Computed values

When the reaction O-SiHCl2* + O3 → O-SiCl2(OOOH)* (oxidant's insertion; following O-H* + SiHCl3 → O-SiHCl2* + HCl; the grafted Si is bonded to one O of the surface) on α-cristobalite SiO2(101) terminated by 4.9 non-geminal single silanol groups per nm² (1.63 nm² surface cell) is calculated with transition-state theory on HSE06-D3(BJ)//r2SCAN+rVV10 (remark: not checked against measurements; one determinant describes ozone poorly), the log10 of the rate of crossing the barrier in s⁻¹ (from the gas at 1 Torr, per free site, 100 °C) is -2.2, the log10 of the rate of crossing the barrier in s⁻¹ (from the gas at 1 Torr, per free site, 200 °C) is -1.3, the log10 of the rate of crossing the barrier in s⁻¹ (from the gas at 1 Torr, per free site, 300 °C) is -0.6, the log10 of the rate of crossing the barrier in s⁻¹ (from the gas at 1 Torr, per free site, 400 °C) is -0.2, the log10 of the rate constant of crossing the barrier in s⁻¹ (from the adsorbed state, 100 °C) is 5.8 and the log10 of the rate constant of crossing the barrier in s⁻¹ (from the adsorbed state, 200 °C) is 7.0. When the reaction N-H* + SiH3Me → N-SiH2Me* + H2 (first ligand exchange) on β-Si3N4(0001) with 6.0 NH2 and 6.0 NH per nm² (1.50 nm² cell) is calculated with transition-state theory on rev-vdW-DF2//r2SCAN+rVV10 (remark: r2SCAN+rVV10 missed its lab check on barriers), the log10 of the rate of crossing the barrier in s⁻¹ (from the gas at 1 Torr, per free site, 100 °C) is -12.8, the log10 of the rate of crossing the barrier in s⁻¹ (from the gas at 1 Torr, per free site, 200 °C) is -9.7, the log10 of the rate of crossing the barrier in s⁻¹ (from the gas at 1 Torr, per free site, 300 °C) is -7.6, the log10 of the rate of crossing the barrier in s⁻¹ (from the gas at 1 Torr, per free site, 400 °C) is -6.2, the log10 of the rate constant of crossing the barrier in s⁻¹ (from the adsorbed state, 100 °C) is -6.5 and the log10 of the rate constant of crossing the barrier in s⁻¹ (from the adsorbed state, 200 °C) is -2.8.